When B solute at a Σ17 [001](410) symmetric tilt GB in fcc Cu (most favorable interstitial site, 1 solute per 0.79 nm² of boundary) is calculated with r2SCAN meta-GGA (remark: this method missed its lab check), the E_seg relative to an interstitial site in bulk Cu (negative if bound) is -1.56 eV.

We ran rev-vdW-DF2 on interfacial H in a coherent heterostructure of Cu(111) and two h-BN layers (0.66 nm² of interface per solute atom, surface cell ratio 1:1, relative rotation 0°, residual BN strain 0.7% / 0.7%) (remark: not checked against measurements; an idealized interface, with no sites tried inside the BN) and found that its minimum segregation energy over all sites, relative to an interstitial site in bulk Cu (negative if bound) is -0.57 eV.